DFT results

In$_{6}$As$_{5}$Sb (space group No. 2), neutral Li in an interstitial position (Li$_{i}$), 24-atom cell, from the pure elements / PBEsol / formation enthalpy -0.7 eV
HfTi2SnS8 (space group P2/m), neutral Hf interstitial, 24-atom cell, from the pure elements / vdW-DF (remark: doubtful: it includes the strain energy of another functional's geometry) / formation enthalpy -2.6 eV
La$_{2}$SnGe$_{2}$ (space group No. 127), neutral La-on-Sn antisite defect (La$_{Sn}$), 30-atom cell, from the pure elements / r²SCAN+D3(BJ)-ATM (remark: doubtful: it includes the strain energy of another functional's geometry) / formation enthalpy 0.1 eV
Nb$_{2}$W$_{3}$MoC$_{6}$ (space group No. 25), neutral Mo vacancy (V$_{Mo}$), 48-atom cell, from the pure elements / PBEsol / formation enthalpy 5.5 eV
MoFeNi$_{14}$ (space group No. 123), neutral Ni vacancy (V$_{Ni}$) (site 1 of 5), 32-atom cell, from the pure elements / PBEsol / formation enthalpy 1.5 eV
Cs$_{2}$AgF$_{5}$ (space group No. 123), neutral Ag vacancy (V$_{Ag}$), 32-atom cell, from the pure elements / vdW-DF2 (remark: doubtful: it includes the strain energy of another functional's geometry) / formation enthalpy 4.7 eV
TiMo$_{6}$Al (space group No. 12), neutral O in an interstitial position (O$_{i}$), 24-atom cell, from the pure elements / AM05 (remark: doubtful: it includes the strain energy of another functional's geometry) / formation enthalpy -1.9 eV
Ba$_{2}$Mg$_{4}$Sn$_{3}$Bi (space group No. 115), neutral Bi-on-Ba antisite defect (Bi$_{Ba}$), 30-atom cell, from the pure elements / r²SCAN+SOC (remark: doubtful: it includes the strain energy of another functional's geometry) / formation enthalpy 3.2 eV